Computed values

We ran DFT-PBE on CoAgAs<sub>2</sub> (P-3m1) and found that its B<sub>0</sub> is 96 GPa.

When ZrO2 (phase not stated) is measured, the formation enthalpy is -3.731 eV/atom (298 K). We ran DFT-PBEsol on zirconium(IV) oxide (Pca2<sub>1</sub>) (remark: doubtful: it includes the strain energy of another functional's geometry) and found that its ΔH<sub>f</sub> is -3.51 eV atom⁻¹.

We ran r2SCAN+rVV10 on Ru<sub>5</sub>Ni (100) (Pmn2<sub>1</sub>) (8.1 Å film) (remark: doubtful: it includes the strain energy of another functional's geometry) and found that its surface energy γ is 3.67 J/m^2.

When the (110) surface of MgHf2N3I (P4/mmm) (4.5 Å film) is calculated with DFT-PBE, the valence band maximum below the vacuum level is 4.84 eV.

When hexagonal CoNiP is calculated with LDA (VWN), the calculated bandgap energy is 0.00 eV.

When Cd<sub>2</sub>ZnTe<sub>3</sub> (Imm2) is calculated with GLLB-SC, the calculated min. direct gap is 1.556 eV.

When cubic spinel cadmium indium oxide is calculated with DFT-PBEsol (remark: doubtful), the orientationally averaged electronic relative permittivity ε<sub>r</sub>,∞ is 5.074 and the directionally averaged long-wavelength refractive index is 2.252.

We ran DFT-PBEsol on Ti<sub>3</sub>NbCN<sub>3</sub> (11-20) (R3m) (6.0 Å film) and found that its calculated bandgap energy is 0.00 eV.